First-principles data

Crystal & Symmetry & System & Method & Enthalpy of formation [eV/atom] \\
\hline
MgNa$_{2}$SiTe$_{4}$ & I$\bar{4}$ & - & hybrid DFT (HSE06) & -0.72 \\
Zr3Te2 & I4/mmm & - & rev-vdW-DF2 & -0.74 \\
cubic ThTe & Pm-3m & - & r²SCAN+rVV10 & -1.28 \\
monoclinic Zn$_{11}$Fe$_{6}$Ti$_{6}$O$_{32}$ & C2/m & - & r²SCAN+U & -2.22 \\
tetragonal Y$_{5}$CuTe$_{4}$ & I4/m & - & r²SCAN+rVV10 & -1.30 \\
CaNd2Al2O7 & I4/mmm & - & hybrid DFT (HSE06) & -3.31 \\
monoclinic Bi$_{2}$ZnSnO$_{8}$ & C2/c & - & DFT (r2SCAN) & -1.24 \\
monoclinic Tl$_{2}$Ti$_{5}$O$_{11}$ & C2/m & - & r²SCAN+U+rVV10 & -2.88 \\
monoclinic ordered CsSe$_{0.5}$S$_{0.5}$ & P2$_{1}$/c & - & r²SCAN+rVV10 & -1.13 \\
trigonal Mg$_{16}$Cu$_{9}$Si$_{2}$ & P312 & non-spin-polarized & DFT (r2SCAN) & -0.10 \\
orthorhombic NbVB$_{3}$ & Cmcm & - & DFT (r2SCAN) & -0.82 \\
monoclinic Al$_{5}$As$_{3}$S$_{3}$ & P2$_{1}$ & - & r²SCAN+rVV10 & -0.87 \\